Calculated properties

Task: estimate the r²SCAN result for NaAu4Ga2 (space group P21/c).
Answer: D_calc 12.31 g cm⁻³, decomposition energy (negative if stable) -6 meV/atom, atomization energy per atom 3.22 eV per atom and DOS at the Fermi level 0.20 per eV per atom

Task: estimate the r²SCAN result for Rh3Te2 (space group Cmcm).
Answer: D_calc 10.39 g cm⁻³, decomposition energy (negative if stable) 36 meV/atom, atomization energy per atom 4.44 eV per atom and DOS at the Fermi level 0.63 per eV per atom

Q: What does r²SCAN give for CaAu4Ge2 (space group C2/m)?
A: The D_calc is 11.20 g cm⁻³, the decomposition energy (negative if stable) is 31 meV/atom, the atomization energy per atom is 3.71 eV per atom and the DOS at the Fermi level is 0.19 per eV per atom.

Task: estimate the r²SCAN result for Hf2O (space group P-31m).
Answer: D_calc 13.53 g cm⁻³, decomposition energy (negative if stable) 34 meV/atom, atomization energy per atom 7.09 eV per atom and DOS at the Fermi level 0.23 per eV per atom